LDA predicts that WAs2 (C2/m, No. 12) (remark: doubtful: it includes the strain energy of another functional's geometry) has a ΔHf of -0.1 eV atom⁻¹.
r2SCAN+SOC gives Nb2WSi2 (P4/mbm, No. 127) a ΔHf of -0.5 eV atom⁻¹.
BEEF-vdW predicts that YPt2GaSi (P4/nmm, No. 129) (remark: doubtful: it includes the strain energy of another functional's geometry) has a ΔHf of -1.0 eV atom⁻¹.
MS-B86bl predicts that Sc2Zn3Al (P6_3/mmc, No. 194) (remark: doubtful: it includes the strain energy of another functional's geometry) has a ΔHf of -0.4 eV atom⁻¹.
r²SCAN predicts that Sc5SiSeS4 (C2/m, No. 12) has a ΔHf of -1.9 eV atom⁻¹.
BEEF-vdW predicts that TaW5Pt2 (P-4m2, No. 115) has a ΔHf of 0.0 eV atom⁻¹.
GGA-PBEsol gives CoCu3 (P-6m2, No. 187) a ΔHf of 0.1 eV atom⁻¹.
HSE predicts that MgNi2Al (Fm-3m, No. 225) (remark: doubtful: it includes the strain energy of another functional's geometry) has a ΔHf of -0.4 eV atom⁻¹.